{"compound": "AgGeP", "space_group": "No. 160", "method": "PBEsol", "directional harmonic mean hole mass ⟨1/mh*⟩⁻¹ [m₀]": 0.266, "arithmetic mean of the Voigt and Reuss shear moduli [GPa]": 26.97, "Hill Young's modulus EH [GPa]": 71.13, "elastic constant C11 [GPa]": 107.6, "elastic constant C12 [GPa]": 23.66}
{"compound": "IrKCs2H6", "space_group": "No. 225", "method": "r²SCAN+SOC", "directional harmonic mean hole mass ⟨1/mh*⟩⁻¹ [m₀]": 8.393}
{"compound": "GaAlBaSiSe6", "space_group": "No. 1", "method": "r2SCAN", "remark": "doubtful", "directional harmonic mean hole mass ⟨1/mh*⟩⁻¹ [m₀]": 1.028}
{"compound": "SnAg2MgS4", "space_group": "No. 121", "method": "TASK", "directional harmonic mean hole mass ⟨1/mh*⟩⁻¹ [m₀]": 0.636}
{"compound": "Na2CuBi", "space_group": "Cmcm", "method": "r2SCAN", "directional harmonic mean hole mass ⟨1/mh*⟩⁻¹ [m₀]": 0.404, "arithmetic mean of the Voigt and Reuss shear moduli [GPa]": 14.30, "Hill Young's modulus EH [GPa]": 36.11, "Voigt-Reuss-Hill Poisson ratio ν_VRH": 0.262, "polycrystalline longitudinal sound velocity [km/s]": 2.929}
{"compound": "MgIn2SiO6", "space_group": "R3", "method": "r2SCAN", "directional harmonic mean hole mass ⟨1/mh*⟩⁻¹ [m₀]": 4.308}
{"compound": "RbScGeBr3Cl3", "space_group": "P1", "method": "r2SCAN", "remark": "doubtful", "directional harmonic mean hole mass ⟨1/mh*⟩⁻¹ [m₀]": 4.315}
{"compound": "La2Te3", "space_group": "No. 167", "method": "r²SCAN+D3(BJ)", "directional harmonic mean hole mass ⟨1/mh*⟩⁻¹ [m₀]": 0.623}
{"compound": "Pb2CsF5", "space_group": "No. 139", "method": "optB86b-vdW", "directional harmonic mean hole mass ⟨1/mh*⟩⁻¹ [m₀]": 0.874}
{"compound": "InGa4N5", "space_group": "Imm2", "method": "HLE16", "remark": "doubtful", "directional harmonic mean hole mass ⟨1/mh*⟩⁻¹ [m₀]": 0.566}
{"compound": "Ag3TaSe2Te2", "space_group": "Cmm2", "method": "PBEsol", "directional harmonic mean hole mass ⟨1/mh*⟩⁻¹ [m₀]": 0.454, "arithmetic mean of the Voigt and Reuss shear moduli [GPa]": 11.87, "Hill Young's modulus EH [GPa]": 30.65, "Voigt-Reuss-Hill Poisson ratio ν_VRH": 0.291, "polycrystalline longitudinal sound velocity [km/s]": 2.510}
{"compound": "ordered Mg0.2Cd0.2Zn0.6Se", "space_group": "No. 44", "method": "PBEsol+U", "directional harmonic mean hole mass ⟨1/mh*⟩⁻¹ [m₀]": 0.307}
{"compound": "BiLi3S4", "space_group": "No. 121", "method": "r2SCAN", "directional harmonic mean hole mass ⟨1/mh*⟩⁻¹ [m₀]": 0.671, "max. Γ phonon freq. (computed cell) [cm-1]": 387.2}
{"compound": "ordered CsBr0.75I0.25", "space_group": "No. 65", "method": "PBEsol", "remark": "doubtful", "directional harmonic mean hole mass ⟨1/mh*⟩⁻¹ [m₀]": 1.704}
{"compound": "ZrSr6O8", "space_group": "No. 225", "method": "vdW-DF", "remark": "doubtful", "directional harmonic mean hole mass ⟨1/mh*⟩⁻¹ [m₀]": 1.361}
{"compound": "Zn2ScSbS5O", "space_group": "No. 1", "method": "r²SCAN+rVV10", "remark": "doubtful", "directional harmonic mean hole mass ⟨1/mh*⟩⁻¹ [m₀]": 1.051}
{"compound": "AuK2H5", "space_group": "No. 107", "method": "PBEsol", "directional harmonic mean hole mass ⟨1/mh*⟩⁻¹ [m₀]": 1.986, "arithmetic mean of the Voigt and Reuss shear moduli [GPa]": 8.07, "Hill Young's modulus EH [GPa]": 20.44, "elastic constant C11 [GPa]": 23.97, "elastic constant C12 [GPa]": 9.82}
{"compound": "BAl2P2As", "space_group": "No. 119", "method": "PBEsol", "directional harmonic mean hole mass ⟨1/mh*⟩⁻¹ [m₀]": 0.286, "arithmetic mean of the Voigt and Reuss shear moduli [GPa]": 53.58, "Hill Young's modulus EH [GPa]": 135.9, "elastic constant C11 [GPa]": 176.8, "elastic constant C12 [GPa]": 36.23}
{"compound": "IrTeCl", "space_group": "P3m1", "method": "LDA", "directional harmonic mean hole mass ⟨1/mh*⟩⁻¹ [m₀]": 0.959}
{"compound": "ordered NaMgSb0.5As0.5", "space_group": "No. 99", "system": "(1,1) superlattice", "method": "LDA", "directional harmonic mean hole mass ⟨1/mh*⟩⁻¹ [m₀]": 0.434}
{"compound": "Sc2HgSe4", "space_group": "No. 111", "method": "mBEEF", "directional harmonic mean hole mass ⟨1/mh*⟩⁻¹ [m₀]": 1.539}
{"compound": "ordered NaSbS0.5TeSe0.5", "space_group": "No. 1", "method": "PBEsol", "remark": "doubtful: the gap is so narrow that the bands may be inverted", "directional harmonic mean hole mass ⟨1/mh*⟩⁻¹ [m₀]": 0.119}
{"compound": "CsY2TlS4", "space_group": "P-6m2", "method": "HLE16", "directional harmonic mean hole mass ⟨1/mh*⟩⁻¹ [m₀]": 1.192}
{"compound": "InAl4P3Sb2", "space_group": "R3m", "method": "r2SCAN", "directional harmonic mean hole mass ⟨1/mh*⟩⁻¹ [m₀]": 0.257}
{"compound": "CsNO2", "space_group": "No. 5", "method": "PBEsol", "directional harmonic mean hole mass ⟨1/mh*⟩⁻¹ [m₀]": 3.894, "arithmetic mean of the Voigt and Reuss shear moduli [GPa]": 3.39, "Hill Young's modulus EH [GPa]": 9.41, "Voigt-Reuss-Hill Poisson ratio ν_VRH": 0.389, "polycrystalline longitudinal sound velocity [km/s]": 2.469}
{"compound": "Rb2LaBiS4", "space_group": "P2/m", "method": "LDA", "directional harmonic mean hole mass ⟨1/mh*⟩⁻¹ [m₀]": 0.578}
{"compound": "CsKAuSb", "space_group": "P21/m", "method": "r²SCAN+D3(BJ)-ATM", "directional harmonic mean hole mass ⟨1/mh*⟩⁻¹ [m₀]": 1.297}
{"compound": "CdKCl2Br", "space_group": "No. 123", "method": "SCAN+rVV10", "remark": "doubtful", "directional harmonic mean hole mass ⟨1/mh*⟩⁻¹ [m₀]": 0.538}
{"compound": "ordered AlAs0.75Sb0.25", "space_group": "No. 38", "method": "rSCAN", "directional harmonic mean hole mass ⟨1/mh*⟩⁻¹ [m₀]": 0.248}
{"compound": "AlGaMgSe2STe", "space_group": "No. 1", "method": "PBEsol", "remark": "doubtful", "directional harmonic mean hole mass ⟨1/mh*⟩⁻¹ [m₀]": 0.462}
{"compound": "Pb2TeBr2", "space_group": "No. 166", "method": "LDA", "directional harmonic mean hole mass ⟨1/mh*⟩⁻¹ [m₀]": 0.521, "arithmetic mean of the Voigt and Reuss shear moduli [GPa]": 12.08, "Hill Young's modulus EH [GPa]": 31.14, "elastic constant C11 [GPa]": 49.87, "elastic constant C12 [GPa]": 16.13}
{"compound": "Te3SeO8", "space_group": "No. 40", "method": "r²SCAN+D3(BJ)", "remark": "doubtful", "directional harmonic mean hole mass ⟨1/mh*⟩⁻¹ [m₀]": 1.372}